{"compound": "Li₂Si", "space_group": "No. 166", "method": "r2SCAN", "E_form [eV/atom]": -0.23}